Calculated properties

Crystal	Symmetry	Case	Method	Remark	Result
Co3Si	Cmcm, no. 63	(010) face, thickness t = 11.0 Å	CHGNet 0.3.0 (machine-learned potential)	-	specific surface energy 1.49 J m-2
Ru4Al	I4/m	-	PBEsol+DMFT	-	calculated E_gap 0.00 eV
GaB2P3	Cm, no. 8	Sn_P (site 2 of 6), 1/12 substitution	LDA	doubtful: it includes the strain energy of another functional's geometry	energy of substitution 2.17 eV
WMo8Pt3	P2/m, no. 10	neutral V_Mo (site 4 of 5), 24 atoms per supercell	PBEsol	-	D(E) averaged from about 0.4 eV below to about 0.4 eV above EF 0.891 states/eV per atom
KFeAlH6	C2, no. 5	-	r2SCAN	doubtful	harmonic average of the effective mass of holes over crystal directions 9.171 m0
1T-titanium disulphide	P-3m1, no. 164	Au_Ti, 1/9 substitution	r2SCAN+D3(BJ)	-	lattice parameter a 3.419 Å; c-axis lattice parameter 5.675 Å; average distance from the dopant site to its 6 nearest neighbors 2.474 Å; ΔV_atom/V_atom 0.518 %
Mg3La4Zn	P4/mmm, no. 123	neutral V_Zn, 32 atoms per supercell	PBEsol	-	D(E) averaged from about 0.4 eV below to about 0.4 eV above EF 1.044 states/eV per atom
V2Te3	C2/m, no. 12	2D slab, number of layers: 2	r2SCAN+D3(BJ)	-	mean NN distance 2.661 Å; z_max − z_min of the atomic positions 11.92 Å; average layer-to-layer distance 7.293 Å
Ba2MgAg2	P4/mbm	neutral Ag vacancy, 30-atom cell	PBEsol	-	D(E) averaged from about 0.4 eV below to about 0.4 eV above EF 0.778 states/eV per atom
HfFeGe	P4/nmm, no. 129	(001) face, thickness t = 12.4 Å	r2SCAN+rVV10	-	work function 3.65 eV
HgGaTeI	-	Zn substituting for Ga in a sheet, 1 in 9	HISS	doubtful	electron affinity χ 5.26 eV
Ba2PtAl2	R-3m, no. 166	-	PBEsol	-	average volume per atom 32.2 Å3/atom